A kink in the step along [1-11] on the (110) surface of W [Im-3m] (unreconstructed, from the vicinal (13 11 -4) surface with kinks 9.1 Å apart and terraces 9.3 Å wide, mean over the W atoms with 12 neighbours within 3.28 Å) was studied in PBEsol, where its outward displacement from the bulk position normal to the vicinal surface equals 0.04 Å, its average change from bulk in the lengths of bonds to neighboring atoms equals -0.4 % and its occupied d-band center relative to the Fermi level equals -2.67 eV.
Within PBEsol, the non-close-packed step running along [11$\bar{2}$] on the (111) surface of nickel disilicide (fluorite structure, unreconstructed, terrace ending in a whole Si-Ni-Si layer, one layer high, from the vicinal (597) surface with terraces 13.3 Å wide, lowest-energy edge termination in PBEsol at midway chemical potentials, whose least coordinated atom is Si with 5 neighbours, stoichiometric, for the Si atom with 9 neighbours within 2.80 Å) is found to have an outward displacement from the bulk position normal to the vicinal surface of 0.08 Å and an average change from bulk in the lengths of bonds to neighboring atoms of -0.1 %.
The open step along [11-2] on the (111) surface of Co [Fm-3m] (unreconstructed, one layer high, from the vicinal (132) surface with terraces 4.9 Å wide, for the Co atom with 6 neighbours within 2.94 Å) was studied in PBEsol, where its outward displacement from the bulk position normal to the vicinal surface equals -0.13 Å, its average change from bulk in the lengths of bonds to neighboring atoms equals -2.9 %, its occupied d-band center relative to the Fermi level equals -2.06 eV and its local magnetic moment equals 1.89 μB.
hexagonal aluminium nitride(0001) [No. 186] (wurtzite structure, 19.9 Å slab, relaxed in the 1×1 cell, cut between atomic planes 1.90 Å apart, with Al outermost on one side and N on the other, on the side cut with Al outermost, for the outermost Al atom) was studied in r2SCAN (remark: may depend on the slab's thickness), where its z − z$_{bulk}$ (z along the outward surface normal) equals -0.01 Å, its displacement parallel to the surface from the ideal bulk site equals 0.00 Å, its QTAIM atomic charge equals 1.99 e, its nearest Al–N separation equals 1.885 Å and its local magnetic moment equals 0.07 μB.
Within PBEsol, the densely packed B-step with triangular microfacets on the Ti termination of the (111) surface of cubic titanium mononitride [No. 225] (unreconstructed, one layer high, from the vicinal (221) surface with terraces 8.6 Å wide, lowest-energy edge termination in PBEsol at midway chemical potentials, whose least coordinated atom is Ti with 3 neighbours, with 0.67 more N atoms per period than the crystal and its terraces would have, for the N atom with 4 neighbours within 2.53 Å) is found to have an outward displacement from the bulk position normal to the vicinal surface of -0.07 Å and an average change from bulk in the lengths of bonds to neighboring atoms of -4.4 %.
The (111) surface of CuZn [Pm-3m] (16.9 Å slab, relaxed in the 1×1 cell, cut between atomic planes 0.84 Å apart, with Zn outermost on one side and Cu on the other, on the side cut with Zn outermost, for the Zn atom 1.30 Å below the outermost atom) was studied in r2SCAN (remark: may depend on the slab's thickness), where its z − z$_{bulk}$ (z along the outward surface normal) equals 0.19 Å, its displacement parallel to the surface from the ideal bulk site equals 0.00 Å, its QTAIM atomic charge equals 0.16 e and its nearest Zn–Cu separation equals 2.459 Å.
hexagonal osmium(10$\bar{1}$0) [No. 194] (16.6 Å slab, relaxed in the 1×1 cell, cut between atomic planes 1.58 Å apart, for the outermost Os atom) was studied in r2SCAN (remark: r2SCAN probably overstates the clean faces' magnetism), where its z − z$_{bulk}$ (z along the outward surface normal) equals -0.12 Å, its displacement parallel to the surface from the ideal bulk site equals 0.00 Å, its QTAIM atomic charge equals -0.08 e, its closest Os–Os separation equals 2.623 Å and its local magnetic moment equals 0.46 μB.
hexagonal boron nitride(10$\bar{1}$0) [No. 186] (wurtzite structure, 19.8 Å slab, relaxed in the 1×1 cell, cut between atomic planes 1.47 Å apart, with B and N outermost on both sides, for the outermost N atom) was studied in r2SCAN, where its z − z$_{bulk}$ (z along the outward surface normal) equals -0.05 Å, its displacement parallel to the surface from the ideal bulk site equals 0.08 Å, its QTAIM atomic charge equals -2.22 e and its nearest N–B separation equals 1.387 Å.